Calculated properties

| Crystal | Space group | Method | Result |
|---|---|---|---|
| silver antimony selenide | R-3m, no. 166 | r²SCAN | interband imaginary permittivity ε″ at 0.5 eV 0.00; interband imaginary permittivity ε″ at 0.75 eV 0.82; interband imaginary permittivity ε″ at 1 eV 1.9; interband imaginary permittivity ε″ at 1.25 eV 14; interband imaginary permittivity ε″ at 1.5 eV 11; interband imaginary permittivity ε″ at 2 eV 42 |
| ordered Hf0.75Ti0.25C | Pm-3m, no. 221 | r²SCAN | interband imaginary permittivity ε″ at 3 eV 12; interband imaginary permittivity ε″ at 5 eV 10 |
| Hf4InC2Se | P-6m2, no. 187 | r²SCAN | interband imaginary permittivity ε″ at 3 eV 9.3; interband imaginary permittivity ε″ at 5 eV 8.6 |
| Ba2BiS3 | Immm, no. 71 | r²SCAN+rVV10 | interband imaginary permittivity ε″ at 0.5 eV 0.00; interband imaginary permittivity ε″ at 0.75 eV 0.03; interband imaginary permittivity ε″ at 1 eV 0.04; interband imaginary permittivity ε″ at 1.25 eV 0.07; interband imaginary permittivity ε″ at 1.5 eV 0.47; interband imaginary permittivity ε″ at 2 eV 7.6 |
| FeCo3 | P4/nmm, no. 129 | r²SCAN | interband imaginary permittivity ε″ at 0.5 eV 71; interband imaginary permittivity ε″ at 0.75 eV 27; interband imaginary permittivity ε″ at 1 eV 17; interband imaginary permittivity ε″ at 1.25 eV 9.7; interband imaginary permittivity ε″ at 1.5 eV 11; interband imaginary permittivity ε″ at 2 eV 14 |
| ordered SrIn0.25Al0.75 | Pmm2, no. 25 | r²SCAN | interband imaginary permittivity ε″ at 3 eV 6.3; interband imaginary permittivity ε″ at 5 eV 4.5 |
| Sr2Ir3InGa4 | P-4m2, no. 115 | r²SCAN | interband imaginary permittivity ε″ at 0.5 eV 65; interband imaginary permittivity ε″ at 0.75 eV 58; interband imaginary permittivity ε″ at 1 eV 37; interband imaginary permittivity ε″ at 1.25 eV 27; interband imaginary permittivity ε″ at 1.5 eV 24; interband imaginary permittivity ε″ at 2 eV 18 |
| BaMg6Ag2 | P4/mmm, no. 123 | r²SCAN | interband imaginary permittivity ε″ at 3 eV 3.3; interband imaginary permittivity ε″ at 5 eV 1.4 |
| Mg4PdAu5 | P4/mmm, no. 123 | r²SCAN | interband imaginary permittivity ε″ at 0.5 eV 74; interband imaginary permittivity ε″ at 0.75 eV 41; interband imaginary permittivity ε″ at 1 eV 29; interband imaginary permittivity ε″ at 1.25 eV 28; interband imaginary permittivity ε″ at 1.5 eV 21; interband imaginary permittivity ε″ at 2 eV 12 |
| HfCrCo4 | F-43m, no. 216 | r²SCAN | interband imaginary permittivity ε″ at 0.5 eV 58; interband imaginary permittivity ε″ at 0.75 eV 46; interband imaginary permittivity ε″ at 1 eV 45; interband imaginary permittivity ε″ at 1.25 eV 56; interband imaginary permittivity ε″ at 1.5 eV 34; interband imaginary permittivity ε″ at 2 eV 26 |
| ScNi4In | F-43m, no. 216 | r²SCAN | interband imaginary permittivity ε″ at 0.5 eV 132; interband imaginary permittivity ε″ at 0.75 eV 53; interband imaginary permittivity ε″ at 1 eV 52; interband imaginary permittivity ε″ at 1.25 eV 40; interband imaginary permittivity ε″ at 1.5 eV 33; interband imaginary permittivity ε″ at 2 eV 14 |
| rock-salt lanthanum monotelluride | - | r²SCAN+rVV10 | interband imaginary permittivity ε″ at 3 eV 1.7; interband imaginary permittivity ε″ at 5 eV 9.5 |